Computed values

Si6C5Ge (space group C222, no. 21), neutral Si-on-Ge antisite defect, vs. pure elements, 48 atoms/cell | r2SCAN meta-GGA | E_form: -0.28 eV